DFT results

When CuBrCl3 (P-1) is calculated with r2SCAN+rVV10, the reflectivity for light of wavelength 450 nm is 27 %, the reflectivity for light of wavelength 550 nm is 15 %, the reflectivity for light of wavelength 633 nm is 22 % and the reflectivity for light of wavelength 650 nm is 22 %.

When ZrCuAgZn (F-43m) is calculated with r2SCAN meta-GGA, the reflectivity for light of wavelength 450 nm is 43 %, the reflectivity for light of wavelength 550 nm is 41 %, the reflectivity for light of wavelength 633 nm is 47 % and the reflectivity for light of wavelength 650 nm is 49 %.

When SrFeOsO6 (P312) is calculated with r2SCAN+U, the reflectivity for light of wavelength 450 nm is 29 %, the reflectivity for light of wavelength 550 nm is 23 %, the reflectivity for light of wavelength 633 nm is 20 % and the reflectivity for light of wavelength 650 nm is 19 %.

When La3MgGa2 (P4/mmm) is calculated with r2SCAN meta-GGA, the reflectivity for light of wavelength 450 nm is 58 %, the reflectivity for light of wavelength 550 nm is 61 %, the reflectivity for light of wavelength 633 nm is 59 % and the reflectivity for light of wavelength 650 nm is 59 %.

When Ca4GaSi3 (Pmm2) is calculated with r2SCAN meta-GGA, the reflectivity for light of wavelength 450 nm is 45 %, the reflectivity for light of wavelength 550 nm is 40 %, the reflectivity for light of wavelength 633 nm is 39 % and the reflectivity for light of wavelength 650 nm is 39 %.

When Ca2Mg2Al15 (R-3m) is calculated with r2SCAN meta-GGA, the reflectivity for light of wavelength 450 nm is 81 %, the reflectivity for light of wavelength 550 nm is 80 %, the reflectivity for light of wavelength 633 nm is 79 % and the reflectivity for light of wavelength 650 nm is 78 %.

When Cu3Zn2 (C2/m) is calculated with r2SCAN meta-GGA, the reflectivity for light of wavelength 450 nm is 46 %, the reflectivity for light of wavelength 550 nm is 84 %, the reflectivity for light of wavelength 633 nm is 94 % and the reflectivity for light of wavelength 650 nm is 95 %.

When HfPd2Al5 (I4/mmm) is calculated with r2SCAN meta-GGA, the reflectivity for light of wavelength 450 nm is 55 %, the reflectivity for light of wavelength 550 nm is 56 %, the reflectivity for light of wavelength 633 nm is 56 % and the reflectivity for light of wavelength 650 nm is 56 %.

When Nd2Rh2In (P4/mbm) is calculated with r2SCAN meta-GGA, the reflectivity for light of wavelength 450 nm is 53 %, the reflectivity for light of wavelength 550 nm is 58 %, the reflectivity for light of wavelength 633 nm is 59 % and the reflectivity for light of wavelength 650 nm is 60 %.

When ordered Mg0.8Zn0.2 (I4/m) is calculated with r2SCAN meta-GGA, the reflectivity for light of wavelength 450 nm is 90 %, the reflectivity for light of wavelength 550 nm is 90 %, the reflectivity for light of wavelength 633 nm is 90 % and the reflectivity for light of wavelength 650 nm is 90 %.

When lanthanum aluminum germanide (P63/mmc) is calculated with r2SCAN meta-GGA, the reflectivity for light of wavelength 450 nm is 41 %, the reflectivity for light of wavelength 550 nm is 42 %, the reflectivity for light of wavelength 633 nm is 51 % and the reflectivity for light of wavelength 650 nm is 53 %.

When SrRh2Zn2B (P4/mmm) is calculated with r2SCAN meta-GGA, the reflectivity for light of wavelength 450 nm is 42 %, the reflectivity for light of wavelength 550 nm is 41 %, the reflectivity for light of wavelength 633 nm is 46 % and the reflectivity for light of wavelength 650 nm is 48 %.